First-principles data

Formula & Symmetry & Functional & Result \\
\hline
Sn4AuRb5 & Cc & DFT (r2SCAN) & magnetic moment per atom 0.0 μ_B/atom \\
U2ThSb2N3 & P4/nmm & DFT (r2SCAN) & formation enthalpy -1.4 eV/atom \\
ThNiBeSi2 & I-4m2 & DFT (r2SCAN) & formation enthalpy -0.7 eV/atom \\
NbFeBr8 & Cmcm & r2SCAN+rVV10 & density ρ 4.19 g/cc; E_compound − E_competing phases 13 meV atom⁻¹; energy of cohesion 3.22 eV/atom \\